Task: estimate the HSE06 hybrid DFT result for a Si–O defect pair (Si_Hf–O_i) in ferroelectric orthorhombic HfO2 (charge -1, spin 1/2, about C1 symmetry, nucleus: O with 3 Hf at 2.03 to 2.14 Å, 4.55 Å from the atom with the most spin) (remark: this charge is never the stable one; the electron may be partly the host's own).
Answer: isotropic ¹⁷O hyperfine constant A_iso -4.43 MHz, ¹⁷O anisotropic HFCC A_aniso (A∥ = A_iso + 2A_aniso) -3.05 MHz, ¹⁷O NQCC 1.84 MHz, electric field gradient asymmetry parameter 0.53, net spin within the atom's Voronoi cell 0.016 electrons and integrated s spin density inside the atomic PAW sphere 0.001 electrons

Q: What does DD-PBE0 on HSE06 geometries give for a Ga–Ga defect pair (Ga_Al–Ga_Al) in corundum (Al2O3) (charge -1, spin 1/2, about C1 symmetry, nucleus: O with 2 Al at 1.80 to 1.89 Å and 1 Ga at 1.86 Å, 2.29 Å from the atom with the most spin) (remark: this charge is never the stable one)?
A: The isotropic ¹⁷O hyperfine constant A_iso is -71.2 MHz, the ¹⁷O anisotropic HFCC A_aniso (A∥ = A_iso + 2A_aniso) is -6.27 MHz, the ¹⁷O NQCC is -3.26 MHz and the net spin within the atom's Voronoi cell is 0.046 electrons.